DFT results

| formula | symmetry | case | functional | remark | result |
|---|---|---|---|---|---|
| AlB2-type VB2 | #191 | - | GAM | - | density of states within about 0.4 eV of the Fermi level 0.345 states/eV per atom |
| Zr6PtSb2 | P31m | As substituting for Sb, 1 in 12 | MACE-MPA-0 (machine-learned potential) | - | substitution energy -0.6 eV |
| (100) tetragonal Rh2PdSn surface | #139 | slab thickness = 4.1 Å | r²SCAN+rVV10 | - | work function 4.9 eV |
| (100) orthorhombic CaPd2Sn surface | #33 | slab thickness = 3.7 Å | DFT (PBEsol) | - | density of states within about 0.2 eV of the Fermi level 0.576 states/eV per atom |
| (001) cubic Y3Fe4Ga4 surface | #217 | slab thickness = 7.3 Å | hybrid DFT (HSE06) | doubtful | work function 4.5 eV |
| (0001) hexagonal Ca3InN3 surface | #176 | slab thickness = 5.0 Å | rMS-RPBEl | - | electron affinity 2.5 eV |
| orthorhombic W5Ta2Mo2 | #71 | - | DFT (PBEsol) | - | density of states within about 0.4 eV of the Fermi level 0.403 states/eV per atom; energy of mixing from W5Mo4 and W5Ta4 in the I4/mmm structure -69.66 meV/atom |
| (110) cubic MgScCuZn surface | #216 | slab thickness = 9.0 Å | hybrid DFT (HSE06) | doubtful | density of states within about 0.2 eV of the Fermi level 0.388 states/eV per atom |